{"compound": "Ba2SnGeF12", "space_group": "C2/m", "method": "optB86b-vdW", "harmonic mean of the directional hole effective masses [mₑ]": 3.140}
{"compound": "orthorhombic Ge₃Cd₃STe₅", "space_group": "No. 47", "method": "r2SCAN", "calculated band-gap energy [eV]": 0.00}
{"compound": "tetragonal NbZrHf₂O₈", "space_group": "No. 115", "system": "+2.4% isotropic strain within the (001) plane", "method": "PBE", "remark": "doubtful: the average over energy may be far from the value at the Fermi level itself, and can even change the other way", "electronic density of states near the Fermi level (within about 0.4 eV) [states/eV per atom]": 0.252}
{"compound": "trigonal GaBaLiF₆", "space_group": "No. 162", "method": "PBE", "formation enthalpy [eV atom⁻¹]": -2.85}